compound  space group  system  theory  nearest-neighbour distance d_NN of Mn (neighbour: Al), charge +2 [Å]  nearest-neighbour distance d_NN of Mn (neighbour: Al), charge +1 [Å]
Al2SbAs  P-4m2  Mn at an interstitial site (Mn_i), alloy with ordered site occupancies  DD-RSH-CAM  2.80  2.80